Computed values

formula	symmetry	system	theory	remark	formation energy per atom [eV/atom]	measured
Cu6 Si1	R3̄m	-	SevenNet-l3i5 (machine-learned potential)	-	0.0	-
Mn1 P2 Sr1 V1	I4̄m2	-	DFT (r2SCAN)	doubtful	-1.0	-
Ag2 Co1 Y3	P4/mmm	-	DFT (r2SCAN)	-	-0.3	-
Cr1 Mn2 Ni1	Fm3̄m	-	DFT-PBEsol	doubtful	0.1	-
Fe1 Mn2 Si2	Immm	-	TM	doubtful: it includes the strain energy of another functional's geometry	-0.3	-
Co1 Li1 Ni2	P4/mmm	-	WC	-	0.0	-
C1 N2 Ti3 W1	Imm2	-	RPA@r2SCAN	-	-1.1	-
Pb1 S5 Sn4	I4	-	PET-OMat-S (machine-learned potential)	-	-0.4	-
Hf1 Mo2 N2 Ti1	Pm	-	MACE-MPA-0 (machine-learned potential)	-	-0.8	-
Ag3 Pt4 W1	I4/mmm	-	TM	-	0.0	-
Al3 Co1 Hf2	P6₃/mmc	-	MACE-MPA-0 (machine-learned potential)	-	-0.5	-
Mo6 Nb1 Ni5	Immm	-	r2SCAN+rVV10	doubtful: it includes the strain energy of another functional's geometry	0.2	-
Mg2MnWO6	P21/c	spins ferromagnetic	hybrid DFT (HSE06)	doubtful: it includes the strain energy of another functional's geometry	-2.4	-
Cd4Sb2Te	I4/mmm	-	WC	-	0.4	-
Cd2 Mg1 Se4 Zn1	P1	-	DFT-PBEsol	-	-0.7	-
Pt1 Te2	P3̄m1	-	SCAN	doubtful: it includes the strain energy of another functional's geometry	-0.5	formation enthalpy -14 kcal/mol (298 K)